Calculated properties

| compound | space group | system | functional | remark | binding energy (positive for attraction) [eV] |
|---|---|---|---|---|---|
| Cu | Fm-3m, cubic | Ni-Cl pair (Ni on Cu's site and Cl on Cu's site), 108-site supercell, 2.24 Å apart, on lattice sites 2.53 Å apart, sharing 4 host neighbours | RPBE on rescaled r²SCAN geometries | the same calculation in r2SCAN missed its lab check on indium's pairs in Cu and Ag | -0.009 |
| Ru | P6_3/mmc, hexagonal | B-N pair (interstitial B and interstitial N), 96-site supercell, 2.70 Å apart, sharing 2 host neighbours, B beside 6 Ru, N beside 6 Ru | DFT (r2SCAN) | not checked against measurements; may not be converged with the cell's size | -0.278 |
| Mo | Im-3m, cubic | Cu-H pair (Cu on Mo's site and interstitial H), 108-site supercell, 2.79 Å apart, sharing 2 host neighbours, H beside 4 Mo | RPBE on rescaled r²SCAN geometries | not checked against measurements | 0.144 |
| Al | Fm-3m, cubic | Mo-N pair (Mo on Al's site and interstitial N), 108-site supercell, 3.50 Å apart, sharing 2 host neighbours, N beside 4 Al | RPBE on rescaled r²SCAN geometries | not checked against measurements; the interaction reaches far, so further shells and periodic images may matter; may not be converged with the k-mesh | -0.115 |